We ran r²SCAN on Ga₂Mg₄Sr (100) in Cmmm (11.3 Å thick) and found that its surface energy is 0.9 J/m2.

We ran r2SCAN+rVV10 on NiSi₂Sr (112̄0) in R3m (7.8 Å thick) and found that its surface energy is 1.1 J/m2.

We ran DFT-LDA on AlIn₄P₅ (100) in I4̄m2 (8.2 Å thick) and found that its surface energy is 0.9 J/m2.

When BGaMn (110) in Cmmm (8.3 Å thick) is calculated with HSE (remark: doubtful: it includes the strain energy of another functional's geometry), the surface energy is 0.6 J/m2.

When the (001) surface of YWN2 in Pnma (10.4 Å film) is calculated with r2SCAN+D3(BJ)-ATM (remark: doubtful: it includes the strain energy of another functional's geometry), the surface energy is 2.7 J/m2.

We ran HISS on Ir₅V₄W (110) in P4/mmm (5.8 Å thick) (remark: doubtful: it includes the strain energy of another functional's geometry) and found that its surface energy is 3.6 J/m2.

When AgCoHf₄ (110) in P4/mmm (8.9 Å thick) is calculated with GGA-PBEsol, the surface energy is 2.0 J/m2.

We ran HSE on RhTa₂Zr₂ (110) in I4/mmm (7.0 Å thick) (remark: doubtful: it includes the strain energy of another functional's geometry) and found that its surface energy is 2.2 J/m2.

When Co₃CuNi₃ (0001) in P6₃/m (10.0 Å thick) is calculated with r²SCAN, the surface energy is 2.1 J/m2.

When AlGa₄InSb₆ (010) in Cm (6.5 Å thick) is calculated with MS0 (remark: doubtful: it includes the strain energy of another functional's geometry), the surface energy is 0.5 J/m2.

We ran r²SCAN on the (010) surface of Ti6CoCu5 in Cmm2 (12.9 Å film) and found that its surface energy is 1.8 J/m2.

When SbSeTe (100) in C2/m (6.3 Å thick) is calculated with GGA-PBEsol, the surface energy is 0.2 J/m2.

We ran r2SCAN+SOC on LiPbRhZr (110) in F4̄3m (13.7 Å thick) and found that its surface energy is 1.4 J/m2.

When MnSb₂ (111) in Pa3̄ (11.2 Å thick) is calculated with r²SCAN, the surface energy is 0.7 J/m2.

We ran SevenNet-l3i5 (machine-learned potential) on the (100) surface of Ir8Pt in I4/mmm (4.1 Å film) and found that its surface energy is 2.7 J/m2.

We ran SevenNet-0 (machine-learned potential) on the (100) surface of Zn3S2Te in Imm2 (9.9 Å film) and found that its surface energy is 0.3 J/m2.